HSE06 on r2SCAN+rVV10 geometries gives t-HfO2:Sc (P42/nmc) with 6.25% Sc on the cation sublattice and 1.56% charge-compensating V_O on the O sublattice (coherent with the (001) plane of the polar phase at -2% biaxial strain, in its own most stable orientation, one SQS supercell (Hf30Sc2O63)) (remark: not checked against measurements) a highest filled level relative to the polar Pca21 film's (aligned at the anions) of -0.10 eV and a lowest empty level relative to the polar Pca21 film's (aligned at the anions) of 0.69 eV.
HISS gives a water molecule added to amorphous indium–zinc oxide (In:Zn = 1:3), either intact or as two hydroxyl groups (at a site beside a void where it rests at charge 0 as two hydroxyls, with O bonded to Zn at 2.00 Å, In at 2.14 Å, Zn at 2.15 Å, and O bonded to Zn at 1.94 Å, Zn at 2.02 Å, Zn at 2.10 Å) (remark: a learned potential made the glass; not checked against measurements, and a related check on crystals missed; one site in one model; includes a lasting rearrangement of the glass) an energy as two hydroxyls less that as the whole molecule of -0.58 eV.
DD-RSH-CAM gives vanadium (V, which isn't a vacancy) on B's site in Al7BN8 (space group Cm) (an ordered alloy) a distance from the V atom to its nearest neighbour, N (charge +2) of 1.79 Å, a displacement of the V atom from the lattice site (charge +2) of 0.08 Å, a distance from the V atom to its nearest neighbour, N (charge +1) of 1.86 Å, a displacement of the V atom from the lattice site (charge +1) of 0.13 Å, a distance from the V atom to its nearest neighbour, N (charge 0) of 1.99 Å and a displacement of the V atom from the lattice site (charge 0) of 0.14 Å.
r2SCAN+rVV10 gives a C atom (in C4H13HfO4; bonded to 3 H and O; C-O 1.40 Å; one of 3 alike) of reacted Hf(OMe)4 (turned into C4H13HfO4 (with H from the slab, on O)) on amorphous SiO2 terminated with 2.1 OSiMe3 and 2.1 OH per nm² (surface coverage 0.69 nm⁻²) (remark: one small patch, and a learned potential made the glass; the surface is metastable, as it has a lower form; other products may be lower) a shortest bond length C-H of 1.09 Å, a longest bond length C-H of 1.10 Å and a height above the adsorbate-free surface's top heavy atom of -1.5 Å.
r2SCAN meta-GGA predicts that Sb on Si's site near Si on Co's site in cobalt disilicide (space group Fm-3m, #225) (remark: probably only metastable against splitting into two defects) has a distance from the Sb defect atom to the nearest Si site of the perfect lattice of 0.04 Å.
HISS + one-dimensional multiphonon theory with HSE06 coupling gives the As-Ni pair (As(Si)–Ni(i)) in diamond cubic silicon (net magnetization 0 μB (q = +1), 1 μB (q = 0)) (remark: the pair isn't bound at some charges; depends on the cell's size; from an extrapolated curve; such values missed their lab check badly, and real capture can be far faster) a direct multiphonon capture cross-section at 300 K (electron capture at charge +1) of 6.6e-15 cm².
HSE06 on r2SCAN+rVV10 geometries gives Hf0.5Zr0.5O2 (polar orthorhombic Pca2₁) doped with Lu on 6.25% of the cation sublattice and charge-balanced by vacancies on 1.56% of O sites ((111) epitaxial film, +2% biaxial strain, alloy modeled by one Hf15Zr15Lu2O63 SQS, polarization reversal of 32 formula units along the lowest path found without constraints) (remark: not checked against measurements) a switching barrier of 22.5 meV per formula unit.
DD-PBE0 on HSE06 geometries predicts that the Hf-vacancy pair (Hf(La)–V(O)) in A-type lanthanum oxide (charge -3, spin 1, on the O site with 4 La at a mean 2.39 Å, about Cs symmetry, nucleus: La with 6 O at 2.40 to 3.03 Å, 3.69 Å from the atom with the most spin, mean of 2 alike) (remark: the ground state is unsure) has a net spin on the atom (in its Voronoi cell) of 0.331 electrons.
PBEsol on HSE06 geometries gives the W-vacancy pair (W(Hf)–V(O)) in monoclinic hafnium oxide (space group P2_1/c, #14) (charge -1, spin 3/2, on the O site with 3 Hf at a mean 2.08 Å, about C1 symmetry, nucleus: W with 5 O at 2.02 to 2.68 Å, part of the defect and with the most spin) (remark: transition-metal guests' couplings missed their lab check; the orbital term is left out, and may be large; the isotropic part lacks core polarization) an axial ¹⁸³W hyperfine coupling b (A∥ = a + 2b) of 1.84 MHz.
optB86b-vdW on r2SCAN geometries predicts that Zr migration by the vacancy mechanism in VN (space group P-6m2) (on V's site, paired with a vacancy of V) (remark: not checked against measurements; a structure wasn't relaxed in its final electronic state) has a solute-vacancy binding energy (positive if they attract) of 0.96 eV.
r2SCAN meta-GGA gives interstitial molecular N2 in amorphous gallium zinc oxide (Ga:Zn = 1:5) (charge 0, as an N2 molecule, with N bonded to no metal, and N bonded to Zn at 2.44 Å) (remark: a learned potential made the glass) a N-N bond length of 1.099 Å, a highest harmonic wavenumber of the defect's atoms, with the host held of 2330 cm-1 and a mean Bader charge of that N of -0.06 e.
HSE06 hybrid DFT gives a Cr-on-Ti substitution (Cr(Ti)) in anatase (titanium dioxide) (charge +1, spin 1/2, about Cs symmetry, nucleus: O with 1 Cr at 1.63 Å and 2 Ti at 2.24 to 2.35 Å, 1.63 Å from the atom with the most spin) an isotropic ¹⁷O hyperfine coupling a of 14.8 MHz, an axial ¹⁷O hyperfine coupling b (A∥ = a + 2b) of 13.6 MHz, a quadrupole coupling eQVzz/h of ¹⁷O of 2.34 MHz, a field-gradient asymmetry η of 0.23, a net spin on the atom (in its Voronoi cell) of -0.185 electrons and a net s spin on the atom (in its PAW sphere) of -0.003 electrons.
harmonic transition-state theory on r2SCAN+rVV10//rev-vdW-DF2 predicts that the reaction Ir(acac)* → Ir(CH3C(O)CHC(CH2)O)* + H* on Ir(100) (acac: acetylacetonate) (remark: the same calculation in rev-vdW-DF2 missed its lab check on barriers) has a log10 of the forward rate constant in s⁻¹ (200 °C) of 8.1, a log10 of the forward rate constant in s⁻¹ (300 °C) of 9.0, a log10 of the forward rate constant in s⁻¹ (400 °C) of 9.5 and a log10 of the backward rate constant in s⁻¹ (300 °C, per site at unit coverages) of 2.3.
LAK on r2SCAN geometries predicts that a Ga atom (bonded to 5 O at 1.81 to 2.20 Å) in a-InGaZnO (In:Ga:Zn = 5:1:3) (defect-free, melt-quenched sample 6) (remark: such values missed their lab check; a learned potential made the glass; the sign means little, as η is near 1) has a quadrupole coupling C_Q of ⁷¹Ga of -22.9 MHz.
r2SCAN meta-GGA gives Pd on Mo's site in MoSi2 (space group I4/mmm) (remark: not checked against measurements; may not be converged with the cell's size) a solution energy (against bulk Pd and bulk Mo) of 2.37 eV.
HSE06 hybrid DFT predicts that a Pb-on-Zn substitution (Pb(Zn)) in S3SeZn4 (space group P-43m, #215) (ordered alloy) (remark: spin-orbit coupling matters here, and is left out; the host's gap may be too narrow) has a transition level above valence band (+2/+1) of 0.60 eV, a transition level below conduction band (+2/+1) of 2.43 eV, a transition level above valence band (+1/0) of 1.02 eV and a transition level below conduction band (+1/0) of 2.01 eV.
HSE06 ΔSCF on r2SCAN+rVV10 geometries predicts that a surface Cu atom (bonded to O, and to N of the adsorbate; 0.4 Å below the adsorbate-free surface's top heavy atom) beside reacted SiH3(NiPr2) (split into C6H16NSi (on Cu and O) and H (on Cu)) on bare Cu2O(111) surface (surface coverage 0.81 nm⁻²) (remark: its lab check passed, but had no case like this; another termination may be more stable; the surface is metastable, as it has a lower form; includes a rearrangement of the slab; its calibration, in a metal, may not carry over; other products may be lower; less sure for a transition metal in a compound) has a core-level Cu 2p3/2 binding energy (from the vacuum level of the adsorbate-free surface, calibrated to one measured line) of 938.02 eV.
PBEsol on r2SCAN geometries predicts that Sn diffusion by exchange with a vacancy in RuTi (space group Pm-3m, #221) (substituting for Ru, as a complex with a vacant Ru site) (remark: not checked against measurements; a structure wasn't relaxed in its final electronic state) has a solute-vacancy binding energy (positive if they attract) of 0.09 eV.
CCSD(T)//ωB97X-D3(BJ) gives the gas-phase dissociative ionization e⁻ + ZnMe(SiCl3) → Zn(SiCl3) + CH3⁺ + 2 e⁻ (remark: not checked against measurements) a thermochemical threshold energy at 0 K of 12.93 eV.
RPBE//rev-vdW-DF2 predicts that the elementary step CH2CNH* + * → CHCNH* + H* on Pt(111) (remark: not checked against measurements) has a reaction energy (each species adsorbed separately) of -0.11 eV.
LDA on r2SCAN+rVV10 geometries gives a shorted capacitor of wurtzite Al0.86Sc0.14N (0001) between Co(0001) electrodes (8 cation planes thick, ordered alloy with zigzag chains of the rarer cation, hcp Co strained to fit the film, abrupt single-domain model) (remark: the same calculation in HSE06 missed its lab check; an electrode reconstructed) an electron barrier (interface that the polarization points away from) of 1.55 eV, an electron barrier (interface that the polarization points toward) of 1.74 eV, a hole barrier (interface that the polarization points away from) of 1.79 eV and a hole barrier (interface that the polarization points toward) of 1.60 eV.
r2SCAN meta-GGA predicts that an O dangling bond (backed by one Si) with added H near the interface of SiO2 on 3C-SiC(001) (3.6 Å into the a-SiO2 from interface 1) (remark: one site in one model; its depth differs with its charge; a lower structure may be missing; the same calculation in HSE06 missed its lab check) has a binding energy (positive if bound) relative to a free H atom (Fermi level at mid-gap of 3C-SiC) of 5.46 eV and a binding energy (positive if bound) relative to a free H atom (Fermi level at the CBM of 3C-SiC) of 4.60 eV.
rev-vdW-DF2 predicts that O loss from WOF4* to give WF4* and O* on the Si-terminated (112) facet of tetragonal-phase WSi2 already carrying 5.6 I adatoms per nm² (cell cross-section 1.24 nm^2) (remark: the layer has a lower arrangement that the search missed; the surface itself rearranges; the layer rearranges into a higher form than its reference, and a lower one may exist; may include a further rebuilding of the surface; DFT didn't follow the whole path) has a W-O distance in the transition state (breaking bond) of 3.33 Å, a magnitude of the transition state's imaginary frequency (rigid slab) of 81 cm-1, a net Bader charge on the adsorbate in the transition state of -1.67 e and a zero-point correction to the forward barrier of -0.02 eV.
binary-encounter-Bethe (BEB) theory on G0W0 levels//ωB97X-D3(BJ) gives gaseous BMeI (name: iodo(methyl)boron) (remark: this method missed its lab check) a peak total electron-impact ionization cross section of 10.8 Å².